{"compound": "HgCd₃Sb₃As₂P₃", "space_group": "P2₁", "system": "temperature: 600, bands: hse06, carriers: electrons, doping: 19", "method": "r2SCAN's bands fitted to HSE06's (with spin-orbit coupling)", "band gap used in the calculation (HSE06 with spin-orbit coupling) [eV]": 1.10}
{"compound": "(131)-oriented SmNiB₄ surface", "space_group": "Cmmm", "system": "spin polarisation off", "method": "r²SCAN", "specific surface energy [J m-2]": 1.72}